Crystal & Case & Method & Remark & Result \\
\hline
amorphous Al2O3 with 7.2 OH per 100 Å² of surface & reaction Hacac → acac* + H* (by O-H scission; Hacac = acetylacetone (enol)), lateral cell area: 1.11 nm² & r²SCAN+rVV10 & one patch of a glass that a learned potential made; the slab has a lower form & atoms-in-molecules (AIM) charge of the reacting Al atom at the transition state 2.61 e; atoms-in-molecules (AIM) charge of the reacting H atom at the transition state 0.64 e \\
otherwise adsorbate-free AlN(10-10) surface & reaction NH3(g) + H* → NH2* + H2(g) (exchange with a surface group; the molecule's H atom bonds to the surface group's H atom, and the rest of the molecule stays on the surface) at a surface Al atom, 1.23 nm² slab cell & r²SCAN+rVV10 & the saddle covers only a later part of the step; the saddle may be that of another motion & Bader partial charge of the reacting aluminum atom at the transition state 2.52 e; Bader partial charge of the reacting nitrogen atom at the transition state -1.56 e \\